Computed values

crystal & space group & system & theory & calculated direct gap Eg,dir [eV] \\
\hline
orthorhombic GeSiO4 & Cmmm & +0.75% strain applied along the [100] axis & GW (G0W0 from PBE) & 5.487 \\